Calculated properties

GaAl2N2As [Imm2]; PET-OMat-S (machine-learned potential); Debye temperature (elastic) 554.0 K
matlockite-type BaFCl [P4/nmm]; DFT-PBE; Debye temperature (elastic) 232.9 K